According to DFT-HSE06, ordered LuTa0.5Nb0.5O4 in C2 has a density ρ of 8.713 g/cc, a mean NN distance of 1.947 Å, an a-axis lattice constant of 6.949 Å, a b of 10.87 Å, a c lattice constant of 5.034 Å and a conventional-cell β of 131.1 °.
According to PBEsol+DMFT, a thin (100)-oriented layer of Al3V2 (about 9 Å thick ({310} on the underlying cubic axes)) has a largest long-lived d-shell local moment in the paramagnetic state of 0.973 μB, a max. instantaneous d moment of 2.261 μB and a quasiparticle mass enhancement of 1.567.
According to TM, Ag2CaS2(11-20) surface in P-3m1 (6.2 Å film) has a calculated smallest direct gap of 1.098 eV.
According to DFT-r2SCAN, Co2ScTi in P4/mmm (remark: doubtful) has an atomic volume of 14.4 A^3/atom.
According to DFT-r2SCAN, Fe_Ni in MoNi2 in P6/mmm (1 in 24) has a density of states N(E) averaged over approximately E_F ± 0.4 eV of 0.883 states/eV per atom, a spin polarisation near the Fermi level of -14.37 %, a M_tot per cell of 5.47 μB and a maximum local spin moment of 3.060 μB.
At the DFT-r2SCAN level, Sn_Ta in Ba4O9Ta2 in P63/m (1 in 4) shows a M_tot per cell of 1 μB and a maximum local spin moment of 0.187 μB.
According to GAM, Ti_Bi in Bi2FeO6 in P42/mnm (1 in 8) has a density of states N(E) averaged over approximately E_F ± 0.4 eV of 0.161 states/eV per atom, a spin polarisation near the Fermi level of -27.63 %, a M_tot per cell of 17.18 μB and a maximum local spin moment of 3.941 μB.
At the DFT-HSE06 level, a neutral In vacancy in InGaAl2P4 in P2221 (32-atom cell, from the pure elements) (remark: doubtful: it includes the strain energy of another functional's geometry) shows an E_f of 5.06 eV.
At the DFT-PBEsol level, the (010) surface of LaPSe in Pnma (11.6 Å film) shows a γ_surf of 1.04 J m-2.
At the DFT-HSE06 level, neutral V_Sr in O6SrTa3 in R3m (50-atom cell) shows a density of states N(E) averaged over approximately E_F ± 0.4 eV of 0.280 states/eV per atom.
At the DFT-HSE06 level, PtPd3Au2 in P4/mmm shows a calculated energy band gap of 0.00 eV.
At the DFT-PBEsol level, CaPd3Au2 in R-3m shows a lowest zone-center optical phonon frequency (negative if imaginary) of 65.81 cm^-1.
At the DFT-PBEsol level, Ge_Sb (site 1 of 3) in ordered In0.5Al0.5P0.25Sb0.75 in Pm (1 in 12) (remark: doubtful) shows an energy of substitution of 0.34 eV.
At the DFT-PBEsol level, neutral V_P in AsCsP2Zn4 in P4/mmm (32-atom cell, from the pure elements) (remark: doubtful) shows an E_f of 1.99 eV.
According to DFT-PBEsol, a thin (001)-oriented layer of Ag2Ba3Sn2 (about 8 Å thick (on the ordered crystal's own axes)) has an a-axis lattice constant of 4.926 Å, a b of 12.35 Å, a mean NN distance of 2.995 Å and a geometric thickness (center to center of the outermost atoms) of 5.771 Å.
According to DFT-HSE06, Ag2Ca3Pd7 in C2/m has a density of states N(E) averaged over approximately E_F ± 0.4 eV of 0.282 states/eV per atom.